DFT results

compound  symmetry  theory  remark  result
hexagonal Mg4Ir2InSn  P-6m2, hexagonal  DFT (r2SCAN)  -  width of hyperbolic range 0.00 eV; mean interband ε2 from 800 to 2500 nm 21
Y2Mg  P4/mmm  DFT (r2SCAN)  metallic, and in good metals electrons carry most of the heat  electronic thermal conductivity by Wiedemann Franz at 300 K 6.5 W/(m K); bulk over shear modulus 1.90; longitudinal sound speed 4.35 km/s; transverse sound speed 2.42 km/s; mean sound speed 2.69 km/s; Debye temperature 259 K; minimum lattice thermal conductivity 0.53 W/(m K)
K3TiOF5  Cm  DFT (r2SCAN)  -  energy above hull 22 meV/atom; cohesive energy 4.72 eV/atom; density 2.78 g/cm³
rhombohedral Ag4Sn2Se5  R-3m, rhombohedral  r2SCAN+rVV10  -  permittivity at 633 nm (ε1) 11; permittivity at 633 nm (ε2) 8.7
monoclinic AgHgInBr4  C2/m, monoclinic  r2SCAN+rVV10  -  mean Bader charge (Ag) 0.39 e; mean Bader charge (Hg) 0.19 e; mean Bader charge (In) 1.44 e; mean Bader charge (Br) -0.50 e
SrLaCu2Sb2  P-3m1  r2SCAN+rVV10  -  permittivity at 633 nm (ε1) 10; permittivity at 633 nm (ε2) 17
monoclinic Na2CeBiSe4  P2/m, monoclinic  r2SCAN+rVV10 shifted to the HSE06 gap  -  refractive index at long wavelengths 2.46; electronic permittivity 6.04; refractive index at 589 nm 2.59; birefringence at long wavelengths 0.161; birefringence at 589 nm 0.201; onset of direct absorption at 1 per μm 2.86 eV
orthorhombic Sr3NiGa10  Pmmm, orthorhombic  DFT (r2SCAN)  -  states at the Fermi level 0.39 per eV per atom
NaCmSe2  R-3m  r2SCAN+rVV10  -  sizes of spin moments (with spin-orbit coupling, Cm) 6.58 μB
monoclinic Mg2Pt4Cu3  C2/m, monoclinic  DFT (r2SCAN)  -  states at the Fermi level 0.31 per eV per atom
monoclinic VPd5Pt4  C2/m, monoclinic  DFT (r2SCAN)  -  elastic constant (C46) -18.5 GPa
BaScIn  P4/nmm  DFT (r2SCAN)  -  volume 35.1 Å³ per atom